intermetallic NbRuCu in I4mm | PET-MAD-S 1.6 (machine-learned potential) | GH 68.80 GPa | modulus of elasticity (Hill average) 184.1 GPa | elastic stiffness c11 243.8 GPa | elastic stiffness c12 196.7 GPa | elastic stiffness c13 137.2 GPa | elastic stiffness c33 275.5 GPa
yttrium chromium fluoride YCrF6 in R-3, -4.5% biaxial strain in the (0001) plane | PBEsol | magnetic moment per atom 0.4 μB/atom